DFT results

formula	method	bulk elastic modulus [GPa]
pyrite-type nickel diphosphide	r²SCAN	157